DFT results

Crystal, Symmetry, Case, Functional, Result
ordered PbTe0.5S0.5(110), "P4/mmm, #123", 6.3 Å film, DFT-PBE, VBM depth below vacuum 4.49 eV
ScZrCu2Si4, "P4mm, #99", -, PET-MAD-S 1.6 (machine-learned potential), volume 15.6 A^3/atom
AlGaS3, "R3c, #161", -, HSEsol, calculated energy band gap 2.55 eV
ordered Ge0.5Si0.5O2(010), "P21/c, #14", 4.3 Å film, DFT-PBEsol, VBM depth below vacuum 8.68 eV